First-principles data

Q: What does r²SCAN with spin–orbit coupling + a Boltzmann size-effect model give for hcp Re in P63/mmc (averaged over orientations, single crystal with fully diffuse surfaces) (remark: not checked against measurements; the lattice has imaginary phonons at 295 K in one or more functionals)?
A: The resistivity of a 5 nm wide square wire at 295 K is 32.0 μΩ-cm, the resistivity of a 10 nm wide square wire at 295 K is 23.8 μΩ-cm, the resistivity of a 20 nm wide square wire at 295 K is 19.7 μΩ-cm and the resistivity of a 50 nm wide square wire at 295 K is 17.3 μΩ-cm.

Task: estimate the r²SCAN + a Boltzmann size-effect model result for LiPd in P-6m2 ((0001) top surface, current in that plane and perpendicular to [11-20], single crystal with fully diffuse surfaces) (remark: not checked against measurements; its bulk resistivity comes from a calculation that missed its lab check).
Answer: resistivity of a 5 nm wide square wire at 295 K 19.2 μΩ-cm, resistivity of a 10 nm wide square wire at 295 K 10.6 μΩ-cm and resistivity of a 20 nm wide square wire at 295 K 6.27 μΩ-cm

Q: What does r²SCAN + a Boltzmann size-effect model give for hexagonal BiPd in P63/mmc, No. 194 ((0001) surface orientation, [11-20] transport direction, no grain boundaries, purely diffuse surface scattering) (remark: not checked against measurements; its bulk resistivity comes from a calculation that missed its lab check)?
A: The resistivity of a 5 nm wide square wire at 295 K is 31.5 μΩ-cm, the resistivity of a 10 nm wide square wire at 295 K is 20.7 μΩ-cm and the resistivity of a 20 nm wide square wire at 295 K is 15.4 μΩ-cm.

Task: estimate the r²SCAN + a Boltzmann size-effect model result for Al8Mo3 in C2/m ((100) top surface, current along [010], single crystal with fully diffuse surfaces) (remark: not checked against measurements; its bulk resistivity comes from a calculation that missed its lab check; it has a gap in HSE06, so may be no metal).
Answer: resistivity of a 5 nm wide square wire at 295 K 2140 μΩ-cm, resistivity of a 10 nm wide square wire at 295 K 1350 μΩ-cm and resistivity of a 20 nm wide square wire at 295 K 906 μΩ-cm

Task: estimate the r²SCAN + a Boltzmann size-effect model result for tetragonal AlZr2 in I4/mcm, No. 140 ((001) surface orientation, [100] transport direction, no grain boundaries, purely diffuse surface scattering) (remark: not checked against measurements; its bulk resistivity comes from a calculation that missed its lab check).
Answer: resistivity of a 5 nm wide square wire at 295 K 78.7 μΩ-cm, resistivity of a 10 nm wide square wire at 295 K 64.8 μΩ-cm and resistivity of a 20 nm wide square wire at 295 K 58.2 μΩ-cm

Task: estimate the r²SCAN + a Boltzmann size-effect model result for AuAl in P21/m ((110) top surface, current along [001], single crystal with fully diffuse surfaces) (remark: not checked against measurements; its bulk resistivity comes from a calculation that missed its lab check).
Answer: resistivity of a 5 nm wide square wire at 295 K 19.8 μΩ-cm, resistivity of a 10 nm wide square wire at 295 K 13.9 μΩ-cm and resistivity of a 20 nm wide square wire at 295 K 10.9 μΩ-cm

Task: estimate the r²SCAN + a Boltzmann size-effect model result for CsCl-type AlRu ((110)-oriented single crystal, current in the (110) plane at 90° to [001], completely diffuse boundary scattering at the surfaces) (remark: not checked against measurements; its bulk resistivity comes from a calculation that missed its lab check).
Answer: resistivity of a 5 nm wide square wire at 295 K 18.3 μΩ-cm, resistivity of a 10 nm wide square wire at 295 K 12.4 μΩ-cm and resistivity of a 20 nm wide square wire at 295 K 9.41 μΩ-cm

Task: estimate the PBEsol + a Boltzmann size-effect model result for tetragonal B2Co2Y in I4/mmm, No. 139 (single-crystalline, specularity parameter p = 0, average over crystal orientations) (remark: not checked against measurements; its bulk resistivity comes from a calculation that missed its lab check).
Answer: resistivity of a 5 nm wide square wire at 295 K 43.2 μΩ-cm, resistivity of a 10 nm wide square wire at 295 K 27.3 μΩ-cm, resistivity of a 20 nm wide square wire at 295 K 19.3 μΩ-cm and resistivity of a 50 nm wide square wire at 295 K 14.7 μΩ-cm

Task: estimate the PBEsol + a Boltzmann size-effect model result for Pt5AgSi in P4/mmm (averaged over orientations, single crystal with fully diffuse surfaces) (remark: not checked against measurements; its bulk resistivity comes from a calculation that missed its lab check).
Answer: resistivity of a 5 nm wide square wire at 295 K 29.5 μΩ-cm, resistivity of a 10 nm wide square wire at 295 K 21.1 μΩ-cm, resistivity of a 20 nm wide square wire at 295 K 16.8 μΩ-cm and resistivity of a 50 nm wide square wire at 295 K 14.3 μΩ-cm

Q: What does r²SCAN + a Boltzmann size-effect model give for orthorhombic Al2Ti in Cmmm, No. 65 ((011) top surface, current along [100], single crystal, fully diffuse surfaces, setting with a < b) (remark: not checked against measurements; its bulk resistivity comes from a calculation that missed its lab check)?
A: The resistivity of a 5 nm wide square wire at 295 K is 40.8 μΩ-cm, the resistivity of a 10 nm wide square wire at 295 K is 26.2 μΩ-cm and the resistivity of a 20 nm wide square wire at 295 K is 18.7 μΩ-cm.

Task: estimate the r²SCAN + a Boltzmann size-effect model result for orthorhombic GeSc in Cmcm, No. 63 (single-crystalline, specularity parameter p = 0, average over crystal orientations) (remark: not checked against measurements; its bulk resistivity comes from a calculation that missed its lab check).
Answer: resistivity of a 5 nm wide square wire at 295 K 104 μΩ-cm, resistivity of a 10 nm wide square wire at 295 K 68.9 μΩ-cm, resistivity of a 20 nm wide square wire at 295 K 51.5 μΩ-cm and resistivity of a 50 nm wide square wire at 295 K 41.7 μΩ-cm

Task: estimate the PBEsol + a Boltzmann size-effect model result for B2 AgZn (single-crystalline, specularity parameter p = 0, average over crystal orientations) (remark: not checked against measurements; its bulk resistivity comes from a calculation that missed its lab check).
Answer: resistivity of a 5 nm wide square wire at 295 K 20.9 μΩ-cm, resistivity of a 10 nm wide square wire at 295 K 13.0 μΩ-cm, resistivity of a 20 nm wide square wire at 295 K 8.99 μΩ-cm and resistivity of a 50 nm wide square wire at 295 K 6.62 μΩ-cm

Q: What does r²SCAN + a Boltzmann size-effect model give for epsilon-InNi ((10-11) surface orientation, [-12-10] transport direction, no grain boundaries, purely diffuse surface scattering) (remark: not checked against measurements; its bulk resistivity comes from a calculation that missed its lab check)?
A: The resistivity of a 5 nm wide square wire at 295 K is 99.7 μΩ-cm, the resistivity of a 10 nm wide square wire at 295 K is 65.0 μΩ-cm and the resistivity of a 20 nm wide square wire at 295 K is 45.4 μΩ-cm.

Q: What does RPBE + a Boltzmann size-effect model give for cubic Cu2HfIn in Fm-3m, No. 225 (single-crystalline, specularity parameter p = 0, average over crystal orientations) (remark: not checked against measurements; its bulk resistivity comes from a calculation that missed its lab check)?
A: The resistivity of a 5 nm wide square wire at 295 K is 39.1 μΩ-cm, the resistivity of a 10 nm wide square wire at 295 K is 26.0 μΩ-cm, the resistivity of a 20 nm wide square wire at 295 K is 19.5 μΩ-cm and the resistivity of a 50 nm wide square wire at 295 K is 15.8 μΩ-cm.

Task: estimate the r²SCAN with spin–orbit coupling + a Boltzmann size-effect model result for tetragonal Ag2Ge2Sr in I4/mmm, No. 139 (single-crystalline, specularity parameter p = 0, average over crystal orientations) (remark: not checked against measurements; its bulk resistivity comes from a calculation that missed its lab check).
Answer: resistivity of a 5 nm wide square wire at 295 K 46.1 μΩ-cm, resistivity of a 10 nm wide square wire at 295 K 29.6 μΩ-cm, resistivity of a 20 nm wide square wire at 295 K 21.3 μΩ-cm and resistivity of a 50 nm wide square wire at 295 K 16.3 μΩ-cm

Q: What does r²SCAN + a Boltzmann size-effect model give for hexagonal BRh in P63/mmc, No. 194 ((10-11) surface orientation, [-12-10] transport direction, no grain boundaries, purely diffuse surface scattering) (remark: not checked against measurements; its bulk resistivity comes from a calculation that missed its lab check)?
A: The resistivity of a 5 nm wide square wire at 295 K is 49.2 μΩ-cm, the resistivity of a 10 nm wide square wire at 295 K is 29.5 μΩ-cm and the resistivity of a 20 nm wide square wire at 295 K is 19.2 μΩ-cm.

Q: What does r²SCAN + a Boltzmann size-effect model give for Ta2Be in I4/mcm ((001) top surface, current along [100], single crystal with fully diffuse surfaces) (remark: not checked against measurements; its bulk resistivity comes from a calculation that missed its lab check)?
A: The resistivity of a 5 nm wide square wire at 295 K is 60.2 μΩ-cm, the resistivity of a 10 nm wide square wire at 295 K is 47.7 μΩ-cm and the resistivity of a 20 nm wide square wire at 295 K is 41.6 μΩ-cm.

Task: estimate the r²SCAN + a Boltzmann size-effect model result for D022 Al3Ti ((001)-oriented D0_22 single crystal, current direction [100], completely diffuse boundary scattering at the surfaces) (remark: not checked against measurements; its bulk resistivity comes from a calculation that missed its lab check).
Answer: resistivity of a 5 nm wide square wire at 295 K 41.0 μΩ-cm, resistivity of a 10 nm wide square wire at 295 K 25.3 μΩ-cm and resistivity of a 20 nm wide square wire at 295 K 17.0 μΩ-cm

Q: What does PBEsol + a Boltzmann size-effect model give for alpha-Ta (single-crystalline, specularity parameter p = 0, average over crystal orientations) (remark: not checked against measurements)?
A: The resistivity of a 5 nm wide square wire at 295 K is 20.1 μΩ-cm, the resistivity of a 10 nm wide square wire at 295 K is 15.9 μΩ-cm, the resistivity of a 20 nm wide square wire at 295 K is 13.9 μΩ-cm and the resistivity of a 50 nm wide square wire at 295 K is 12.8 μΩ-cm.

Q: What does RPBE + a Boltzmann size-effect model give for δ-Al3Ni2 in P-3m1, No. 164 (single-crystalline, specularity parameter p = 0, average over crystal orientations) (remark: not checked against measurements; its bulk resistivity comes from a calculation that missed its lab check)?
A: The resistivity of a 5 nm wide square wire at 295 K is 35.4 μΩ-cm, the resistivity of a 10 nm wide square wire at 295 K is 20.8 μΩ-cm, the resistivity of a 20 nm wide square wire at 295 K is 13.3 μΩ-cm and the resistivity of a 50 nm wide square wire at 295 K is 8.71 μΩ-cm.

Q: What does r²SCAN + a Boltzmann size-effect model give for Cu3Au-type Ir3Sc ((001) surface orientation, [100] transport direction, no grain boundaries, purely diffuse surface scattering) (remark: not checked against measurements; its bulk resistivity comes from a calculation that missed its lab check)?
A: The resistivity of a 5 nm wide square wire at 295 K is 36.1 μΩ-cm, the resistivity of a 10 nm wide square wire at 295 K is 28.6 μΩ-cm and the resistivity of a 20 nm wide square wire at 295 K is 24.8 μΩ-cm.

Q: What does RPBE + a Boltzmann size-effect model give for half-Heusler MgNiSb (single-crystalline, specularity parameter p = 0, average over crystal orientations) (remark: not checked against measurements; its bulk resistivity comes from a calculation that missed its lab check)?
A: The resistivity of a 5 nm wide square wire at 295 K is 31.0 μΩ-cm, the resistivity of a 10 nm wide square wire at 295 K is 20.3 μΩ-cm, the resistivity of a 20 nm wide square wire at 295 K is 14.9 μΩ-cm and the resistivity of a 50 nm wide square wire at 295 K is 11.7 μΩ-cm.

Task: estimate the PBEsol + a Boltzmann size-effect model result for C14 Os2Sc (single-crystalline, specularity parameter p = 0, average over crystal orientations) (remark: not checked against measurements; its bulk resistivity comes from a calculation that missed its lab check; the mean free path is too short for Boltzmann transport to be reliable).
Answer: resistivity of a 5 nm wide square wire at 295 K 95.2 μΩ-cm, resistivity of a 10 nm wide square wire at 295 K 81.3 μΩ-cm, resistivity of a 20 nm wide square wire at 295 K 74.8 μΩ-cm and resistivity of a 50 nm wide square wire at 295 K 71.1 μΩ-cm

Task: estimate the r²SCAN + a Boltzmann size-effect model result for C54 Ge2Ti in Fddd, No. 70 ((011) surface on top, current in-plane and orthogonal to [100], single-crystal, purely diffuse surfaces, axes labelled a shortest, c longest) (remark: not checked against measurements; its bulk resistivity comes from a calculation that missed its lab check).
Answer: resistivity of a 5 nm wide square wire at 295 K 52.5 μΩ-cm, resistivity of a 10 nm wide square wire at 295 K 32.9 μΩ-cm and resistivity of a 20 nm wide square wire at 295 K 23.1 μΩ-cm